Calculated properties

Formula, Case, Functional, Result
bare W(110), "reaction HfCp(NMe2)3 → C11H22HfN3* + H* (by C-H scission; HfCp(NMe2)3 = (cyclopentadienyl)tris(dimethylamido)hafnium) at a full inhibitor layer of benzenethiol (bound by PhSH → C6H5S* + ½ H2; 2.0 per nm²), less one molecule per cell,, 1.48 nm² cell", r2SCAN+rVV10, C–H distance between the reacting atoms in the transition state 1.54 Å; H–W distance between the reacting atoms in the transition state 1.84 Å; C–W distance between the reacting atoms in the transition state 2.37 Å
bare Ru(0001) surface, "reaction Hf(NMe2)4 → C8H23HfN4* + H* (by C-H scission; Hf(NMe2)4 = tetrakis(dimethylamido)hafnium) at a full inhibitor layer of benzenethiol (bound by PhSH → C6H5S* + ½ H2; 1.9 per nm²), less one molecule per cell,, 1.57 nm² of surface per supercell", r2SCAN+rVV10, C–H distance between the reacting atoms in the transition state 1.49 Å; H–Ru distance between the reacting atoms in the transition state 1.68 Å; C–Ru distance between the reacting atoms in the transition state 2.28 Å
bare Cu(111) surface, "reaction NiCp2 → C10H9Ni* + H* (by C-H scission; NiCp2 = bis(cyclopentadienyl)nickel) at a full inhibitor layer of aniline (bound by aniline → C6H6N* + ½ H2; 5.4 per nm²), less one molecule per cell,, 1.48 nm² of surface per supercell", r2SCAN+rVV10, C–H distance between the reacting atoms in the transition state 1.86 Å; H–Cu distance between the reacting atoms in the transition state 1.52 Å; C–Cu distance between the reacting atoms in the transition state 1.96 Å